Simulation summary

Crystal; System; Theory; C–H distance between the reacting atoms in the transition state [Å]; H–Ru distance between the reacting atoms in the transition state [Å]; C–Ru distance between the reacting atoms in the transition state [Å]
clean Ru(0001) surface; "reaction Hf(NEtMe)4 → C12H31HfN4* + H* (by C-H scission; Hf(NEtMe)4 = tetrakis(ethylmethylamido)hafnium) at a full inhibitor layer of bis(dimethylamino)dimethylsilane (bound by SiMe2(NMe2)2 → SiC6H17N2* + ½ H2; 1.9 per nm²), less one molecule per cell,, 1.57 nm² supercell"; r2SCAN+rVV10; 1.77; 1.87; 3.12